| Crystal | Space group | System | Functional | Remark | Result |
|---|---|---|---|---|---|
| amorphous phase of InGaZnO4 (270 K/ps quench) | - | O atom (bonded to 1 In, 1 Ga and 1 Zn; to 1 In, 1 Ga and 2 Zn without the defect; 2.84 Å from the defect) at an O vacancy (charge +2; the missing O was bonded to 1 Ga and 2 Zn; nearest metals Ga at 2.0 Å, Ga at 3.0 Å, Zn at 3.0 Å, Zn at 3.0 Å and Ga at 3.1 Å) | DFT-r2SCAN | not checked against measurements; a learned potential made the glass; includes a lasting rearrangement of the glass; without the cell's charged background, about 0.2 eV higher per unit of positive charge; with the core hole its sign may differ | initial-state chemical shift of the O 1s binding energy from its mean in the defect-free film -0.16 eV; initial-state O 1s core-level shift (CLS) from the same atom's binding energy in the pristine structure -0.15 eV |
| gas-phase reaction Fe(CO)4(N2) → Fe(CO)3(N2) + CO | - | - | PBE0-D3(BJ) | - | Fe-L bond length in the reactant (L = leaving ligand, bound through C) 1.797 angstrom; total Wiberg-Mayer bond order to the dissociating ligand 0.76; relaxed force constant of the bond that breaks 272 N/m; QTAIM charge of the leaving ligand in the reactant -0.18 e; electronic dissociation energy with fragments kept at their geometries in the reactant 212 kJ mol⁻¹ |
| Br-substituted rutile TiO2(110) (initially bare, 0.9 O/nm² replaced, 2 Br per O) | - | in-plane supercell area: 1.15 nm2 | r2SCAN+rVV10 | a rebuilt layer, which a real surface needn't reach; sensitive to the slab's thickness | mean net atomic charge (Bader) of added Br with 2 Ti neighbours -0.58 e; average Br–Ti distance for added Br with 2 bonded Ti neighbours 2.616 angstrom |
| reaction Ni(dmap)* + H* → Ni* + Hdmap* on Si-terminated NiSi2(111) | - | Hdmap: 1-dimethylamino-2-propanol, dmap: 1-dimethylamino-2-propoxide | optB88-vdW//rev-vdW-DF2 | this method puts whole depositions too far uphill | surface reaction energy ΔE, each adsorbate in its own cell 1.36 eV |
| free pair of neutral lithium and scandium atoms | - | lowest unrestricted SCF solution located | scalar-relativistic r2SCAN | - | ⟨S²⟩ at 0.3 Å 2.00; ⟨S²⟩ at 0.35 Å 2.00; ⟨S²⟩ at 0.4 Å 2.00; ⟨S²⟩ at 0.45 Å 2.01; ⟨S²⟩ at 0.5 Å 2.01; ⟨S²⟩ at 0.6 Å 2.01 |
| N on O's site in amorphous In-Ga oxide (In:Ga = 3:1) | - | at an O site originally bonded to Ga at 1.93 Å, In at 2.14 Å, In at 2.16 Å, In at 2.27 Å | DD-PBE0 | a learned potential made the glass; not checked against measurements, and a related check on crystals missed; a single hole may be bound too weakly; one site in one model | effective U of the defect -0.87 eV |
| gaseous SbH2Ph | - | name: dihydrido(phenyl)antimony | PBE0-D3(BJ)//ωB97X-D3(BJ) | not checked against measurements | vertical IE 8.89 eV; adiabatic IE 8.21 eV |
| silicon nitride (Si3N4) | P63/m, No. 176 | structure type β-Si3N4, tensile axis ∥ [2-1-10], other σij = 0 | HSE06 on r2SCAN geometries | on a coarse k-mesh that may miss the band edges | band-gap energy at the highest point of the r2SCAN stress–strain curve 2.57 eV |
| interstitial carbon near the 4H-SiC(11-20)/SiO2 interface | - | host: amorphous SiO2, depth from interface 1: 0.9 Å, coordination at charge +2: 1 C + 2 Si, at charge -2: 1 C + 2 Si | HISS | one site in one model; includes a wider rearrangement of the stack; the same calculation in HSE06 missed its lab check | thermodynamic charge-state transition energy (+1/0) measured from the valence band top of 4H-SiC 1.43 eV |
| reaction RuF4* → RuF3* + F* on Ru/Si-terminated CsCl-type RuSi(110) | - | - | optB88-vdW//rev-vdW-DF2 | this method puts whole depositions too far uphill | surface reaction energy ΔE, each adsorbate in its own cell -0.42 eV |
| tetragonal (P42/nmc) ZrO2 with uncompensated vacancies on 6.25% of the O sites | - | stress-free, Zr32O60 cell | DFT-PBEsol | the same calculation in r2SCAN+rVV10 missed its lab check | energy difference from the polar Pca2_1 phase, E − E(Pca2_1) 7.5 meV per formula unit |
| H/Si(100)-(2×1) at one H per dimer atom | - | inhibitor layer of butylphosphonic acid (bound by BuPO3H2 + H* → PC4H10O3* + H2), 1.18 nm² periodic slab model | HSE06-D3(BJ)//r2SCAN+rVV10 | r2SCAN+rVV10 missed its lab check on layers' densities and losses; this layer may not form | differential adsorption reaction energy per molecule, 5.1 → 5.9 molecules/nm² (negative = exothermic) 1.25 eV |